Simulation summary

DFT-r2SCAN run on excess Mn atom in non-crystalline Si3N4, q = +3, ensemble mean over amorphous models, lowest-energy site in each (remark: this method missed its lab check; a learned potential made the glass; charge or spin leaves the guest in some cells; the guest binds to a flaw of the glass in some cells) finished: nearest-neighbor distance of Mn = 1.93 Å